formula  system  functional  remark  result
gaseous SnH2(NMe2)2  name: bis(dimethylamido)dihydridotin  r2SCAN-D4//ωB97X-D3(BJ)  not checked against measurements; the ion is at best metastable  EA (adiabatic) 0.24 eV; anion vertical electron detachment energy (VEDE) 1.29 eV
gaseous IrMeCl  name: chloro(methyl)iridium  CCSD(T)//ωB97X-D3(BJ)  not checked against measurements; includes a large, rough spin-orbit shift; a ground state's spin is unsure  EA (adiabatic, to the rearranged anion) 2.72 eV